DFT results

DFT (PBEsol) gives Heusler Co₂FeGe an average v_F of 2.033 10⁵ m/s, an electron spin polarization in an energy window around E_F of -69.35 % and a maximum spin magnetic moment on a single atom of 2.752 μB.
DFT-LDA predicts that cubic Ta-Cu compound TaCu (Pm3̄m) (remark: doubtful) has an average v_F of 3.800 10⁵ m/s.
r²SCAN+SOC gives cubic HfPo (Fm3̄m) (remark: doubtful) an average v_F of 4.833 10⁵ m/s.
vdW-DF-cx gives tetragonal Fe-Ni compound Fe₃Ni (P4/mmm) (remark: doubtful) an average v_F of 2.287 10⁵ m/s.
MS-PBEl gives tetragonal Ni-Pd-Hg compound NiPdHg₂ (P4/mmm) (remark: doubtful) an average v_F of 4.772 10⁵ m/s.
DFT-LDA gives rhombohedral Ba-Ru-Au compound Ba₂RuAu (R3m) (remark: doubtful) an average v_F of 2.901 10⁵ m/s.
optB88-vdW predicts that rhombohedral W-Pt compound WPt₃ (R3̄m) (remark: doubtful) has an average v_F of 5.064 10⁵ m/s.
r2SCAN meta-GGA gives tetragonal Ce-Li-In compound CeLi₂In (P4/mmm) ([001]–[100] shear strain: +4.5%) an average v_F of 2.457 10⁵ m/s, an E(ε) − E(0) of 4.558 meV per atom and a σ_shear of 1.494 GPa.
DFT (PBEsol) predicts that CrHf2Pd (Fm-3m) (remark: doubtful) has an average v_F of 2.383 10⁵ m/s.
DFT-LDA gives rhombohedral iridium diselenide (IrSe₂) (R3̄m) an average v_F of 3.329 10⁵ m/s.
rMS-RPBEl predicts that L12 FeNi₃ (Pm3̄m) ((111)-plane biaxial strain: +4.5%, cell clamped out of plane) (remark: doubtful) has an average v_F of 3.396 10⁵ m/s.
DFT (PBEsol) predicts that L12 Ni₃Ti (Pm3̄m) has an average v_F of 1.906 10⁵ m/s and an energy difference ΔE with respect to the P63/mmc phase of 17.27 meV per atom.
LAK gives cubic Y-Ga compound YGa₃ (Pm3̄m) (biaxially strained by -3% in the (001) plane) (remark: doubtful) an average v_F of 7.234 10⁵ m/s.
DFT (PBEsol) gives L12 Rh₃V (biaxially strained by -1.6% in the (001) plane) an average v_F of 4.909 10⁵ m/s, an E(ε) − E(0) of 10.85 meV per atom and an average of the two in-plane principal stresses (tension taken as positive) of -8.445 GPa.
vdW-DF2 predicts that CrMo3 (Fm-3m) (at 5 GPa) (remark: doubtful) has an average v_F of 3.392 10⁵ m/s.
MS-PBEl predicts that hexagonal molybdenum diphosphide (MoP₂) (P6/mmm) (remark: doubtful) has an average v_F of 5.786 10⁵ m/s.